- ZB InP, As interstitial (As_i): DD-RSH-CAM (remark: a lower state may be missing; the guest may have taken a host atom's site; this method missed its lab check) transition level above valence band (+3/+1) 0.33 eV, transition level below conduction band (+3/+1) 1.12 eV, transition level above valence band (+1/0) 0.94 eV, transition level below conduction band (+1/0) 0.51 eV
- AlRu in No. 221, Zn diffusing by the vacancy mechanism, Ru sublattice, paired with V_Ru, rich limits at the elemental references or the onset of spontaneous vacancy formation, other compounds not considered: r2SCAN (remark: this method missed its lab check; an upper bound; diffusion in real samples may be far faster) activation energy of diffusion with equilibrium vacancies (Ru-rich) 3.91 eV, activation energy of diffusion with equilibrium vacancies (Al-rich) 2.48 eV
- amorphous form of In2O3, In atom (bonded to 5 O at 2.05 to 2.20 Å), non-defective cell, melt-quench realization 4: HSE06 on r2SCAN geometries (remark: such values missed their lab check, which had only other elements; a learned potential made the glass) quadrupole coupling C_Q of ¹¹⁵In -225 MHz
- AlN in No. 186, ordered alloy formed by replacing 1 out of every 8 Al atoms with Ca, wurtzite structure, neutral Al7CaN8 cell of symmetry Cm, in tension along [0001], other stresses relaxed: r2SCAN (remark: the cell distorts with no load, and only one orientation of that was followed) distance between the Al-N neighbours that the load stretches most (at 0% tensile strain) 1.946 Å, distance between the Al-N neighbours that the load stretches most (at 1% tensile strain) 1.959 Å, distance between the Al-N neighbours that the load stretches most (at 2.5% tensile strain) 1.981 Å, distance between the Al-N neighbours that the load stretches most (at 5% tensile strain) 2.027 Å, distance between the Al-N neighbours that the load stretches most (at 7.5% tensile strain) 2.090 Å, distance between the Al-N neighbours that the load stretches most (at 10% tensile strain) 2.177 Å
- GaP in No. 216, Ge substituting for Ga at the (110) antiphase boundary, after in-plane rigid-body translation from the ideal structure, charge state +1, relative to the same site in the bulk: PBEsol on rescaled r2SCAN geometries (VASP) (remark: not checked against measurements; the reference site may not be converged) site energy (0.9 Å from the fault's middle, beside 3 P and 1 Ga) -0.340 eV, site energy (2.9 Å from the fault's middle, beside 4 P) 0.059 eV
- amorphous InGaZnO4, O atom (bonded to 3 Ga; 3.66 Å from the defect) at an O vacancy holding one H (charge +1; as H on metal; the missing O was bonded to 1 In, 2 Ga and 1 Zn; nearest metals Ga at 1.8 Å, Zn at 2.1 Å, In at 2.3 Å, Ga at 2.3 Å and Ga at 3.4 Å): r2SCAN (remark: not checked against measurements; a learned potential made the glass; without the cell's charged background, about 0.2 eV higher per unit of positive charge; with the core hole its sign may differ) initial-state O 1s binding-energy shift (relative to its element's mean in the defect-free film) 0.23 eV, initial-state O 1s binding-energy shift (relative to the same atom without the defect) -0.22 eV
- amorphous HfO2 with 6.7 OH/nm², reaction [C5H7O2]* + HfCp2Me2 → Me* + [C5H7O2]Hf(C5H5)2Me* (HfCp2Me2 = bis(cyclopentadienyl)dimethylhafnium) at a full inhibitor layer of acetylacetone (enol) (bound by Hacac + OH* → C5H7O2* + H2O; 3.3 per nm²), less one molecule per cell,, supercell area of 1.19 nm²: HSE06-D3(BJ)//r2SCAN+rVV10 (remark: not checked against measurements; a product has no bond to the surface, and might desorb; one patch of a glass that a learned potential made) reaction energy (from the separated reactants to the adsorbed products) -0.13 eV
- antiparallel SnS2 homobilayer switching from AbC AcB to AbC BaC stacking by interlayer sliding, registry given bottom first, anions in caps: r2SCAN+rVV10 (remark: not checked against measurements) change in the electrostatic potential step (vacuum above minus below) -14.4 mV, switchable 2D polarization (half the magnitude of the change in the vertical dipole per area) 0.064 pC/m, interlayer binding energy 15.41 meV/Å², sliding barrier 16.40 meV per unit cell, sliding barrier per area 1.418 meV/Å², peak interlayer shear stress 339 MPa
- cyclic C(CHC)CHCHCHCHCH adsorbed on the Mo(111) surface: optB88-vdW//rev-vdW-DF2 (remark: the same calculation in rev-vdW-DF2 missed its lab check) formation energy (against CH4(g) and H2(g)) 6.38 eV
- the reaction SiClI* → SiI* + Cl* on Ni/Si-terminated NiSi(111): RPBE//rev-vdW-DF2 (remark: not checked against measurements; the surface itself rearranges; a bond is so stretched that an adsorbate may be little more than its pieces) reaction energy (each species adsorbed separately) -0.91 eV
- isolated Sc⁰–Kr⁰ atom pair, pair energy minus the sum of the isolated-atom energies, lowest state found: scalar-relativistic LDA (remark: not checked against measurements) interaction energy (3.25 Å apart) -0.044 eV, interaction energy (3.5 Å apart) -0.059 eV
- amorphous mixed oxide of indium, gallium and zinc in the atomic proportions 1:1:2, O atom (bonded to 2 In, 1 Ga and 1 Zn; 3.20 Å from the defect) at an O vacancy holding one H (charge -1; as H on metal; the missing O was bonded to 2 In and 2 Zn; nearest metals In at 1.7 Å, Zn at 1.9 Å, Zn at 2.0 Å, Zn at 2.6 Å and Zn at 3.3 Å): r2SCAN (remark: not checked against measurements; a learned potential made the glass; it may ionize in a larger cell; metals trap two of the electrons, and in HSE06 such forms are almost never as stable as charge +1; includes a lasting rearrangement of the glass; without the cell's charged background, about 0.2 eV higher per unit of positive charge; with the core hole its sign may differ) initial-state O 1s binding-energy shift (relative to its element's mean in the defect-free film) 0.22 eV, initial-state O 1s binding-energy shift (relative to the same atom without the defect) -0.61 eV
- gas-phase dissociative ionization e⁻ + TeEtF → TeF⁺ + C2H5 + 2 e⁻: ωB97M-V//ωB97X-D3(BJ) (remark: not checked against measurements) thermochemical threshold energy at 0 K 11.40 eV
- BCl3 adsorbed on dried amorphous SiO2, with strained, exposed Si and 1.4 free OH per nm², coverage 0.69 per nm², reacted: split into BCl2 (on O) and Cl (on Si), 1 B-Cl bond opened: r2SCAN+rVV10 (remark: this method missed its lab check; one small patch, and a learned potential made the glass; the surface is metastable, as it has a lower form; other products may be lower) reactive adsorption energy from the gas (negative if exothermic) -3.48 eV
- GeSi in No. 216, Si PKA, 11.9 eV PKA bonded to 4 Ge, 144-atom supercell, 0 K, recoil along [0.27 -0.77 1], 48° from the direction to a bonded neighbor, impact parameter 1.0 Å relative to the Si atom 3.8 Å ahead, single trajectory: r2SCAN molecular dynamics time of the highest potential energy 158.5 fs, distance of the struck atom from its site (at the highest potential energy) 4.97 Å, closest Ge-Ge approach in the cell 2.63 Å, closest Ge-Si approach in the cell 1.96 Å, closest Si-Si approach in the cell 2.24 Å
- La,Y-codoped polar orthorhombic (Pca2_1) ZrO2 with La on 3.12% and Y on 3.12% of the cation sites and compensating vacancies on 1.56% of the O sites, fully relaxed, one Zr30LaYO63 SQS, uniform switching through the tetragonal P4_2/nmc structure: HSE06 on r2SCAN+rVV10 geometries (remark: not checked against measurements) switching barrier 33.5 meV per formula unit
- Ba3Ge16Rh4 in No. 139, r2SCAN-optimized geometry: r2SCAN + spin-orbit coupling + Boltzmann transport with a constant mean free path (remark: the same calculation in r2SCAN missed its lab check) apparent carrier density from the size of the mean Hall coefficient at 295 K 4.91 ×10²² cm⁻³, Hall mobility at 295 K per nm of mean free path 0.542 cm²/(V s)
- clean (110) surface of tungsten, reaction Hf(NEtMe)4 → C12H31HfN4* + H* (by C-H scission; Hf(NEtMe)4 = tetrakis(ethylmethylamido)hafnium) at a full inhibitor layer of (dimethylamino)trimethylsilane (bound by SiMe3(NMe2) → SiC5H14N* + ½ H2; 2.0 per nm²), less one molecule per cell,, supercell area of 1.48 nm²: r2SCAN+rVV10 (remark: not checked against measurements) transition-state energy (relative to the separated reactants) -1.71 eV, activation barrier (from the adsorbed state) 0.44 eV, shift of the transition-state energy by the inhibitor (inhibited less uninhibited surface, each at its best site) 1.70 eV, reaction energy (from the separated reactants to the adsorbed products) -3.41 eV
- isolated Ne⁰–In⁰ atom pair, pair energy minus the sum of the isolated-atom energies, lowest state found: scalar-relativistic ωB97M-V (remark: not checked against measurements) interaction energy (1.1 Å apart) 56.30 eV, interaction energy (1.2 Å apart) 35.59 eV, interaction energy (1.3 Å apart) 22.63 eV, interaction energy (1.4 Å apart) 14.55 eV, interaction energy (1.5 Å apart) 9.477 eV, interaction energy (1.6 Å apart) 6.268 eV
- amorphous oxide of In and Zn in the atomic ratio 1:2, In atom (neighbours O at 2.12, 2.17, 2.18, 2.19 and 2.20 Å; nearest metal Zn at 2.87 Å; 2.19 Å from the defect) at an O vacancy (charge +1; the missing O was bonded to 3 In and 2 Zn; nearest metals Zn at 1.8 Å, In at 2.2 Å, In at 2.4 Å, Zn at 2.5 Å and In at 2.7 Å): LAK on r2SCAN geometries (remark: not checked against measurements; a learned potential made the glass; it may ionize in a larger cell; the isotropic part lacks core polarization; this form is never the stable one in HSE06) isotropic ¹¹⁵In hyperfine coupling 940 MHz, principal ¹¹⁵In hyperfine value (smallest in size) 892 MHz, principal ¹¹⁵In hyperfine value (middle in size) 894 MHz, principal ¹¹⁵In hyperfine value (largest in size) 1033 MHz
- the coincidence interface of Al(111) with Ti(0001), matched at 13:12 surface cells, rotated by 16.1°, Ti strained by 0.2% and 0.2%: RPBE (remark: not checked against measurements; an idealized interface; a lower structure may exist; the misfit has moved into the conductor) work of cleaving inside the Al, leaving its interfacial layer attached 1.66 J/m²
- an O vacancy with added NH near the interface of amorphous HfO2 on amorphous InGaZn4O7, 0.2 Å into the amorphous HfO2 from interface 1: HISS (remark: one site in one model; not checked against measurements) binding energy (positive if bound) relative to a free NH radical (charge 0 before and after) 6.53 eV
- wurtzite InN in P63mc, interstitial O, with chemical potentials relative to the elements of -3.1 eV for O: r2SCAN with HSE06 band edges (remark: an unsure finite-size correction; a lower state may be missing; not checked against measurements) formation energy with Fermi level at valence band top (charge +2) 2.84 eV, formation energy with Fermi level at valence band top (charge +1) 2.95 eV, formation energy with Fermi level in mid gap 3.29 eV
- SiO2 glass with six Si atoms per OH group (represented by Si36O75H6), reaction Si-OH + HF → Si-F + H2O of one molecule with one Si-OH bond, at one 1.61 Å bond picked as typical, with the attacked Si bonded to 4 O, and the leaving O to 1 H and 1 Si at an angle of 119° to the bond, at the transition state: r2SCAN+rVV10 (remark: the glass is a bond-switching model; a higher saddle may lie on the way) Bader charge of the attacked Si 3.26 e, Bader charge of the leaving O -1.41 e, Bader charge of the molecule's F -0.79 e, Bader charge of the transferred H 0.68 e
- tetragonal P42/nmc HfO2 co-doped with La on 12.5% of cation sites and F on 6.25% of anion sites, stress-free, Hf28La4O60F4 SQS supercell, one configuration: LDA (remark: not checked against measurements; the tetragonal cell is distorted, and is tetragonal only on average) calculated band gap (counting any defect levels) 4.17 eV
- clean CoSi2(111) with the surface stacking sequence Si/Co/Si, surface Co atom (bonded to H and 7 Si; 0.5 Å below the adsorbate-free surface's top heavy atom; one of 2 alike) beside reacted trisilylamine (split into H7NSi3 (on Co and Si), H (on Co) and H (on Co and Si)), coverage = 0.91/nm2: RPBE ΔSCF on r2SCAN+rVV10 geometries (remark: its lab check passed, but had no case like this; its calibration, in a metal, may not carry over; other products may be lower) core-level Co 2p3/2 binding energy (from the Fermi level, calibrated to one measured line) 778.58 eV
- clean MgO(100) surface, O atom (bonded to C; O-C 1.14 Å; one of 2 alike) of intact adsorbed W(CO)6, coverage = 0.71/nm2: r2SCAN ΔSCF on r2SCAN+rVV10 geometries (remark: its lab check passed, but had no case like this) core-level O 1s binding energy (from the vacuum level of the adsorbate-free surface, calibrated to one measured line) 537.89 eV, core-level O 1s binding-energy shift (relative to the substrate's own line) 4.02 eV, initial-state part of the O 1s shift (relative to the substrate's own line) 4.09 eV, final-state (screening) part of the O 1s shift (relative to the substrate's own line) -0.07 eV
- GaN(0001), with OH on three in four of the top Ga atoms and H2O on the rest, band of the Ga-O stretch of OH bonded to Ga (mixed with the torsion of OH bonded to Ga; motion of the slab's own bonds; 10 modes per cell), 1.0 nm² cell: rev-vdW-DF2 (remark: the slab has an unscreened polarization field) mean length of the stretching bonds 1.864 Å
- F4Ir in No. 43: r2SCAN+rVV10//rev-vdW-DF2 (remark: not checked against measurements; open d shells are described poorly without a U) harmonic enthalpy of formation at 298 K (from solid Ir and F2 gas at 1 bar) -1.577 eV/atom
- a-Si3N4 slab terminated by NH2 (4.3 nm⁻²) and NH (4.3 nm⁻²), reaction N-H* + Si(nBu)(OH)3 → N-Si(nBu)(OH)2* + H2O (Si(nBu)(OH)3 = butyltrihydroxysilane), surface cell area 1.16 nm², p = 10 Pa: transition-state theory on rev-vdW-DF2//r2SCAN+rVV10 (remark: this method missed its lab check on sticking probabilities; its edge-sharing tetrahedra may be unusually reactive; one patch of a glass that a learned potential made; the slab has a lower form; with estimated vibrations) log10 of the rate constant of the reaction from the adsorbed state in s⁻¹ (250 °C) -2.1
- cubic rocksalt (B1) ZnO with 41.7% magnesium substitution on the cation sublattice, stress-free, Zn28Mg20O48 SQS supercell, one configuration: r2SCAN+rVV10 (remark: not checked against measurements) lattice constant a 4.231 Å
- BN adsorbed on Si-terminated TaSi2(10-12): rev-vdW-DF2 net Bader charge on the adsorbate -1.85 e, work function change on adsorption (one adsorbate per 1.53 nm²) -0.08 eV, highest harmonic wavenumber of the adsorbate 1120 cm-1